First-principles data

We ran r2SCAN+rVV10 on polar orthorhombic (Pca21) ZrO₂ with La on 6.25% of the cation sites and Cl on 3.12% of the anion sites (fully relaxed Zr₃₀La₂O₆₂Cl₂ supercell, one special quasi-random structure) and found that its Z*(La), mean is 4.35 e, its Z*(Zr), mean is 5.35 e, its Z*(O), mean is -2.69 e and its Z*(Cl), mean is -1.19 e.

We ran r2SCAN+rVV10 on HfO₂ in the tetragonal P42/nmc structure with La replacing 3.12% of the cations and H replacing 1.56% of the anions (fully relaxed Hf₃₁LaO₆₃H supercell, one special quasi-random structure) (remark: the tetragonal cell is distorted, and is tetragonal only on average; the cell is held, and may deform if free) and found that its Z*(La), mean is 4.22 e, its Z*(Hf), mean is 5.24 e, its Z*(O), mean is -2.63 e and its Z*(H), mean is -0.96 e.

We ran r2SCAN+rVV10 on monoclinic (P21/c) Hf0.5Zr0.5O2 with La on 9.38% of the cation sites and P on 9.38% of the cation sites (stress-free, one quasi-random Hf13Zr13La3P3O64 cell) and found that its Z*(La), mean is 4.24 e, its Z*(Hf), mean is 5.16 e, its Z*(Zr), mean is 5.22 e, its Z*(P), mean is 4.03 e and its Z*(O), mean is -2.50 e.

We ran r2SCAN+rVV10 on polar orthorhombic (Pca21) HfO₂ with La on 6.25% of the cation sites and H on 3.12% of the anion sites (fully relaxed Hf₃₀La₂O₆₂H₂ supercell, one special quasi-random structure) and found that its Z*(La), mean is 4.17 e, its Z*(Hf), mean is 5.18 e, its Z*(O), mean is -2.61 e and its Z*(H), mean is -0.94 e.